First-principles data

When a (11-20) surface slab of TlCdInBr6 (≈10-Å-thick layer) is calculated with EV93, the electron affinity χ is 3.55 eV.

When a sheet of BiSb3Se4Te2 in Cm (3 layers) is calculated with HLE17 (remark: doubtful), the electron affinity χ is 5.79 eV.

When a (010) surface slab of Cr2O3 (thickness ≈ 8 Å, Al substituted for the outermost Cr) is calculated with PBEsol, the electron affinity χ is 4.14 eV.

When the (11-20) face of UBi2O6 in No. 164 (slab thickness = 5.8 Å) is calculated with r²SCAN, the electron affinity χ is 3.92 eV.

We ran PBEsol on the (10-10) face of CaSn2Te3 in No. 164 (slab thickness = 11.6 Å) and found that its electron affinity χ is 4.21 eV.

When Cl replacing I in a sheet of Au2BrI (sublattice concentration 1/9) is calculated with HSE06 (remark: doubtful), the electron affinity χ is 2.56 eV.

When a free-standing 2D crystal of CrPS4 in No. 12 (2 ML) is calculated with LDA, the electron affinity χ is 5.06 eV.

We ran r2SCAN+rVV10 on a free-standing 2D crystal of Hf4S7Se in No. 8 (2 ML) and found that its electron affinity χ is 5.13 eV.

We ran r²SCAN on the (110) surface of PbHfO3 in C2/m (11.2 Å film) and found that its electron affinity χ is 2.25 eV.

We ran HSE06 on the (11-20) face of ZnInPS in No. 160 (slab thickness = 16.0 Å) and found that its electron affinity χ is 3.72 eV.

We ran r²SCAN on the (110) face of Cu2HgSnS4 in No. 31 (slab thickness = 10.1 Å) and found that its electron affinity χ is 4.40 eV.

We ran HISS on a free-standing 2D crystal of In5GaTeSe5 in No. 8 (1 monolayer) (remark: doubtful) and found that its electron affinity χ is 4.02 eV.

We ran HSE12 on the (010) face of Bi4SeTe5 in No. 12 (slab thickness = 8.7 Å) and found that its electron affinity χ is 4.66 eV.

We ran r²SCAN on the (11-20) face of BaAgP in No. 194 (slab thickness = 8.9 Å) and found that its electron affinity χ is 2.46 eV.

We ran HSE06 on the (010) surface of SrN6 in Fddd (11.5 Å film) and found that its electron affinity χ is 1.58 eV.

We ran PBEsol+D3 on the (010) face of Li2O in No. 62 (slab thickness = 6.2 Å) and found that its electron affinity χ is 1.24 eV.